Simulation summary

| Compound | System | Theory | Remark | Result |
|---|---|---|---|---|
| (101) surface of α-cristobalite SiO2 with 4.9 Q³ silanols/nm² | band of the O-H stretch of weakly hydrogen-bonded OH bonded to Si (the higher in wavenumber of 2 such; one mode per cell) at the reacting site before the step O-Hf(C5H5)2Cl* + H2O → O-Hf(C5H5)2(OH)* + HCl (earlier: HfCp2Cl2 binds at O-H and loses Cl as HCl), cell area 1.6 nm² | r2SCAN+rVV10 | not checked against measurements | infrared intensity (per cell, field normal to the surface) 6.3 km/mol |
| amorphous InGaZnO4 capped with amorphous Al2O3 | Zn atom (bonded to 3 O at 1.90 to 1.92 Å; 2.7 Å from the defect's centre; 1.7 Å into the amorphous InGaZnO4 from the interface) at an O vacancy with added S (charge +6; 2.3 Å into the amorphous InGaZnO4 from the interface) in a stack | HSE06 ΔSCF | atoms' shifts narrowly missed their lab check; one small model of the interface; includes a wider rearrangement of the stack; an unsure alignment; atoms move off their sites; the passivant doesn't stay bonded at the defect | core-level Zn 2p binding-energy shift (relative to the mean line inside the amorphous InGaZnO4 without the defect) 1.69 eV |
| a shorted capacitor of wurtzite Zn0.67Mg0.33O (0001) between Si-ended CoSi2(111) electrodes | 8 cation planes thick, ordered alloy with zigzag chains of the rarer cation, fluorite-type CoSi2 strained to fit the film, single domain | RPBE on r2SCAN+rVV10 geometries | the same calculation in HSE06 missed its lab check; an electrode reconstructed; an interface reacted; a band edge is near the Fermi level in r2SCAN+rVV10, so carriers may spill into the film | electron barrier (interface that the polarization points away from) -0.35 eV; electron barrier (interface that the polarization points toward) 0.02 eV; hole barrier (interface that the polarization points away from) 2.18 eV; hole barrier (interface that the polarization points toward) 1.81 eV |
| Mo(N(CH3)2)3* on Mo(321) with a preadsorbed C coverage of 7.2 nm⁻² | surface cell area 1.67 nm² | rev-vdW-DF2 | the surface itself rearranges | net Bader charge on the adsorbate 0.23 e; work function change on adsorption -0.87 eV; highest harmonic wavenumber of the adsorbate 3027 cm-1 |
| amorphous indium gallium oxide with an atomic In:Ga ratio of 3:1 | H atom (neighbours In at 1.80 Å (which has 5 O), In at 1.93 Å (6 O); nearest O at 2.34 and 2.44 Å) at interstitial H (charge -1; as H on metal; nearest metals In at 1.8 Å, In at 1.9 Å, In at 2.9 Å, In at 3.2 Å and In at 3.3 Å) | HSE06 on r2SCAN geometries | such values missed their lab check, which had only other elements; a learned potential made the glass; usually not the lowest form at this charge | quadrupole coupling C_Q of ²H 0.084 MHz; field-gradient asymmetry η 0.03 |
| otherwise H-terminated diamond (110) surface | reaction C2H4(g) → C2H4* (addition to dangling bonds; one C atom bonds to each site) at two top atoms that face each other across a trough (bare C and bare C), 1.07 nm² surface cell | r2SCAN+rVV10 | this method missed its lab check on barriers | activation barrier (from the adsorbed state) 0.33 eV; transition-state energy (relative to the separated reactants) 0.15 eV; reverse barrier 3.70 eV; overall barrier (largest rise from any state to a later one) 0.33 eV |
| monolayer SnSe2 on a polar monolayer of α-In2Se3-type In2Te3 | 2×2 on √3×√3 cells, rotated by 30°, the polar layer strained to fit, the polar layer's dipole away from SnSe2, which lies on its sixfold side | rev-vdW-DF2 | not checked against measurements | conduction band offset (SnSe2's edge minus the polar layer's) -0.114 eV; conduction band edge of SnSe2 relative to the vacuum below the polar layer -4.559 eV |
| a-InGaZnO4 (low density, 4.75 g/cc) | Zn atom (bonded to 4 O; 3.71 Å from the defect) at an O vacancy with one H 4.1 Å away (charge +1; as H on metal; the missing O was bonded to 2 Ga and 1 Zn; the metals nearest to the vacant site are Zn at 2.0 Å, Ga at 2.5 Å, Ga at 3.3 Å, In at 3.6 Å and In at 3.7 Å) | r2SCAN | such values missed their lab check; a learned potential made the glass; includes a lasting rearrangement of the glass; the sign means little, as η is near 1 | quadrupole coupling C_Q of ⁶⁷Zn -28.3 MHz; field-gradient asymmetry η 0.92 |
| clean Ge(100)-p(2×2) with buckled dimers | Ti atom (in Cl3Ti; bonded to 3 Cl, and to 2 Ge of the surface) of the adsorbed product of the step TiCl4 → TiCl3* + Cl*, adsorbed at an areal density of 0.78/nm² | r2SCAN ΔSCF on r2SCAN+rVV10 geometries | its lab check passed, but had no case like this; its calibration, in a metal, may not carry over; the product may have lower forms; less sure, as electrons probably drifted into a level that the hole pulls down; less sure for a transition metal in a compound | core-level Ti 2p3/2 binding energy (from the vacuum level of the adsorbate-free surface, calibrated to one measured line) 460.61 eV |
| amorphous indium zinc oxide with an atomic In:Zn ratio of 5:1 | In atom (bonded to 6 O; 3.98 Å from the defect) at an O vacancy (charge +2; the missing O was bonded to 3 In; nearest metals In at 2.3 Å, In at 2.5 Å, In at 3.2 Å, In at 3.6 Å and In at 3.7 Å) | LAK on r2SCAN geometries | such values missed their lab check, which had only other elements; a learned potential made the glass; includes a lasting rearrangement of the glass; the sign means little, as η is near 1 | quadrupole coupling C_Q of ¹¹⁵In 63 MHz |
| reaction 3/7 Mo5Si3(s) + SiH3CH3(g) → 8/7 MoSi2(s) + MoC(s) + 3 H2(g) | - | RPBE//rev-vdW-DF2 | not checked against measurements | electronic reaction energy 0.47 eV; reaction free energy with each gas at 1 bar (200 °C) -0.71 eV; reaction free energy with each gas at 1 bar (300 °C) -0.89 eV; reaction free energy with each gas at 1 bar (400 °C) -1.07 eV |
| reaction Mo((CH3)3CN)2(N(CH3)2)* → Mo((CH3)3CN)2* + N(CH3)2* on Mo/Si-terminated tetragonal MoSi2(110) | - | harmonic transition-state theory on rev-vdW-DF2 | this method missed its lab check on barriers | log10 of the forward rate constant in s⁻¹ (200 °C) 9.3; log10 of the forward rate constant in s⁻¹ (300 °C) 10.0; log10 of the forward rate constant in s⁻¹ (400 °C) 10.6; log10 of the backward rate constant in s⁻¹ (300 °C, per site at unit coverages) 6.7 |
| interstitial O in amorphous In-Ga-Zn oxide (In:Ga:Zn = 2:1:2) | at a site where it rests at charge 0 as a peroxide ion, with O bonded to Zn at 2.10 Å, In at 2.20 Å, In at 2.23 Å, and O bonded to In at 2.30 Å, In at 2.41 Å, In at 2.44 Å | HSE06 | a learned potential made the glass; not checked against measurements, and a related check on crystals missed; a single hole may be bound too weakly; one site in one model | transition level below conduction band (0/-1) 0.34 eV; transition level below conduction band (-1/-2) 1.49 eV; transition level above valence band (0/-1) 2.06 eV; transition level above valence band (-1/-2) 0.91 eV |
| a-InGaZnO (In:Ga:Zn = 1:2:1) | Ga atom (bonded to 5 O at 1.86 to 1.98 Å), pristine, quenched model 8 | LAK on r2SCAN geometries | such values missed their lab check; a learned potential made the glass | quadrupole coupling C_Q of ⁷¹Ga 11.7 MHz |
| a-InGaZnO (In:Ga:Zn = 2:1:3) | Zn atom (bonded to 4 O; 3.88 Å from the defect) at an O vacancy (charge 0; the missing O was bonded to 1 Ga and 2 Zn; nearest metals Ga at 1.4 Å, Zn at 1.5 Å, Zn at 2.1 Å, Zn at 3.1 Å and In at 3.5 Å) | r2SCAN | not checked against measurements; a learned potential made the glass; with the core hole its sign may differ | initial-state Zn 1s binding-energy shift (relative to its element's mean in the defect-free film) -0.35 eV; initial-state Zn 1s binding-energy shift (relative to the same atom without the defect) 0.01 eV |
| CO2_ad → CO_ad + O_ad on the (010) facet of ScSi terminated by both Sc and Si (axis lengths c < a < b) | - | harmonic transition-state theory on r2SCAN+rVV10//rev-vdW-DF2 | the same calculation in rev-vdW-DF2 missed its lab check on barriers; the saddle has no imaginary mode on a rigid slab | log10 of the forward rate constant in s⁻¹ (200 °C) 3.7; log10 of the forward rate constant in s⁻¹ (300 °C) 5.4; log10 of the forward rate constant in s⁻¹ (400 °C) 6.5; log10 of the backward rate constant in s⁻¹ (300 °C, per site at unit coverages) 3.6; log10 of the reaction probability per collision from the gas (300 °C) 0.0 |
| H/Si(100)-(2×1) with one H at each end of every dimer | reaction Si-H* + SiH2(NMe2)2 → Si-SiH2(NMe2)* + HNMe2 (ligand exchange on a hydrogen-ended surface), 1.18 nm² supercell | RPBE//r2SCAN+rVV10 | not checked against measurements; a higher saddle may lie on the way; includes a rearrangement after desorption | overall barrier (largest rise from any state to a later one, desorption included) 1.30 eV |
| amorphous gallium zinc oxide with an atomic Ga:Zn ratio of 1:2 | O atom (neighbours Ga at 1.84 Å (which has 4 O), Zn at 1.89 Å (4 O), Zn at 1.94 Å (4 O)), defect-free, melt-quenched sample 5, broadened by 1 eV, energy scale aligned to the experimental peak of ZnO | LAK with a full core hole on r2SCAN geometries | not checked against measurements; a learned potential made the glass | peak cross-section of the O K-edge absorption (1st of 3 peaks) 0.99 Mb; peak cross-section of the O K-edge absorption (2nd of 3 peaks) 1.06 Mb; peak cross-section of the O K-edge absorption (3rd of 3 peaks) 0.42 Mb |
| O vacancy holding one H in amorphous In-La oxide (In:La = 5:1) | - | DD-PBE0 | a learned potential made the glass; not checked against measurements; some of its traps are shallow in r2SCAN, and may ionise in a larger cell | standard deviation over sites of the transition level (+1/-1) 0.37 eV; standard deviation over sites of the transition level (+1/-1, after any downhill hop at each charge) 0.25 eV |
| SiH2Cl2(ads) → SiHCl2(ads) + H(ads) on Si-terminated TaSi2(10-12), CH3O-precovered at 7.9 nm⁻² | surface cell area 1.53 nm² | harmonic transition-state theory on RPBE//rev-vdW-DF2 | the surface itself rearranges; the layer rearranges into a lower form than its reference; an adsorbed state may be short-lived; it may split as it lands; the layer has a lower arrangement that the search missed; counts from the reactant's rearranged layer; the top may be too high, as its layer is in a higher form than the reactant's; the search may have missed a lower arrangement of the layer; may include a further rebuilding of the surface; the barrier may be too low, as DFT didn't follow the whole path; the reactant is unbound in this method, so this means little | log10 of the forward rate constant in s⁻¹ (200 °C) -10.3; log10 of the forward rate constant in s⁻¹ (300 °C) -6.6; log10 of the forward rate constant in s⁻¹ (400 °C) -3.9 |
| GaN(10-10) with each surface Ga terminated by one F and each surface N by one H | etch step *GaF + *NH + HF(g) + HF(g) → *GaF-F + *NH-H + HF(g) (HF splitting its H-F bond over GaF and NH, with a second HF as the proton's relay), 0.99 nm² surface cell | rev-vdW-DF2//r2SCAN+rVV10 | not checked against measurements | co-adsorption energy of both molecules before reaction (negative if bound) -1.01 eV; reaction energy (from the separated reactants to the separated products) 1.35 eV; reaction energy (from the separated reactants to the separated products, at the best site found) 0.89 eV; reaction energy (from the separated reactants to the adsorbed products, before desorption) 0.89 eV |
| amorphous gallium zinc oxide with an atomic Ga:Zn ratio of 1:1 | Ga atom (bonded to 4 O and 1 H; to 5 O without the defect; 2.10 Å from the defect) at an O vacancy holding one H (charge +1; as H on metal; the missing O was bonded to 2 Ga and 2 Zn; nearest metals Ga at 1.8 Å, Ga at 2.1 Å, Zn at 2.4 Å, Zn at 2.4 Å and Zn at 3.5 Å) | LAK on r2SCAN geometries | such values missed their lab check; a learned potential made the glass; the sign means little, as η is near 1 | quadrupole coupling C_Q of ⁷¹Ga -34.4 MHz |
| zinc blende BN | silicon-oxygen pair (Si_B–O_N), charge +1, spin 1/2, about Cs symmetry, nucleus: B with 4 N at 1.55 to 1.57 Å, 2.39 Å from the atom with the most spin, mean of 2 alike | DD-PBE0 on HSE06 geometries | this charge is never the stable one; the sign means little, as η is near 1 | quadrupole coupling eQVzz/h of ¹¹B -0.21 MHz |
| oxygen at an interstitial site near the junction of orthorhombic-phase Hf0.5Zr0.5O2(100) and amorphous SiO2 | 0.5 Å into the amorphous SiO2 from interface 2, bonded to 1 O + 1 Zr at charge 0, bonded to 1 Hf + 1 Si + 1 Zr at charge -2, Fermi level at the VBM of orthorhombic Hf0.5Zr0.5O2, against O2 molecules | r2SCAN | one site in one model; the defect moves or rebonds away from this site; not checked against measurements | formation energy (charge -1) 2.74 eV |